Computed values

HfO2: monoclinic HfO2 with 3 H added, in charge state +1, structure ceb33f
functional: DFT (r2SCAN)
energy from the start: -0.83 eV

SiC: 4H-SiC with 2 O and 1 H added, structure 88e129
functional: PBEsol
energy from the start: -0.42 eV

Ru: the Ru(0001) surface with 3 N and 3 H added, and 1 Ru removed, structure 96cc04
functional: PBEsol
energy from the start: -0.97 eV

WSe2: monolayer WSe2 with 2 O added and 1 Se removed, structure 72385b
functional: PBEsol
energy from the start: -0.24 eV

Cu: the Cu(111) surface with 1 O and 1 Si added, structure f64cc2
functional: DFT (r2SCAN)
energy from the start: -0.14 eV

InP: InP with 2 C and 2 O added, and 1 In and 1 P removed, in charge state −2, structure 5bdcf9
functional: DFT (r2SCAN)
energy from the start: -3.46 eV

BN: monolayer hexagonal BN with 1 B, 1 F and 1 O added, and 2 N removed, structure c453f4
functional: PBEsol
energy from the start: 0.17 eV

Si: the Si(001) surface with 3 O and 2 Si added, structure 69e441
functional: DFT (r2SCAN)
energy from the start: -0.32 eV

ZrO2: monoclinic ZrO2 with 1 N, 1 Ti and 1 H added, and 1 Zr removed, in charge state −2, structure cc2f33
functional: DFT (r2SCAN)
energy from the start: -2.70 eV

SiO2: α-quartz with 1 C, 2 O and 1 H added, and 1 Si removed, in charge state +1, structure 8617d0
functional: DFT (r2SCAN)
energy from the start: -1.58 eV

GaN: GaN with 2 N and 2 H added, in charge state +2, structure f59e62
functional: PBEsol
energy from the start: -0.28 eV

Al2O3: α-Al2O3 with 1 C and 1 H added, and 1 Al and 2 O removed, in charge state +2, structure 6ef43f
functional: PBEsol
energy from the start: -1.37 eV

AlN: AlN with 3 N, 1 Sc and 1 Si added, and 2 Al removed, in charge state +1, structure 2be4e2
functional: DFT (r2SCAN)
energy from the start: 0.06 eV

MoS2: monolayer MoS2 with 3 O added, structure 874278
functional: PBEsol
energy from the start: -5.33 eV

In2O3: In2O3 with 1 F and 2 H added, structure eabee0
functional: DFT (r2SCAN)
energy from the start: -0.70 eV

C: diamond with 1 N, 2 Si and 1 H added, and 4 C removed, in charge state −1, structure 6617fa
functional: PBEsol
energy from the start: 0.24 eV

MgO: MgO with 2 B and 1 N added, and 1 Mg and 1 O removed, in charge state +1, structure 0b2615
functional: DFT (r2SCAN)
energy from the start: -0.67 eV

WS2: monolayer WS2 with 1 Au, 1 P and 1 W added, and 2 S removed, structure a7f37d
functional: PBEsol
energy from the start: -7.85 eV